We ran rev-vdW-DF2 on Cu(acac)2 adsorbed on Al-terminated θ-CuAl2(001) precovered with 3.8 CH3 per nm² (1.83 nm² cell, acac: acetylacetonate) (remark: the surface itself rearranges; it may split as it lands; the search may have missed a lower arrangement of the layer) and found that its maximum Cu-O bond length within the adsorbate is 2.15 Å.